DFT results

## PtTiSe₄ (#164)
PBE+D3(BJ) results
E_form: -0.73 eV/atom

## Al₄InSb₅ (#8)
GGA-PBE results
remark: doubtful: it includes the strain energy of another functional's geometry
E_form: -0.15 eV/atom

## Cr₂OSCl₂ (#25)
SCAN results
remark: doubtful: it includes the strain energy of another functional's geometry
E_form: -1.54 eV/atom

## PtTiSe₂Te₂ (#164)
LDA results
remark: doubtful: it includes the strain energy of another functional's geometry
E_form: -0.69 eV/atom

## TaTi₃Si₈ (#21)
SevenNet-l3i5 (machine-learned potential) results
E_form: -0.56 eV/atom

## GeBiSb₃Te₇ (#156)
LDA results
E_form: -0.13 eV/atom

## TiTaC2 (P4/mmm)
LDA results
E_form: -0.87 eV/atom

## Hg₄CdSe₅ (#44)
r²SCAN results
E_form: -0.34 eV/atom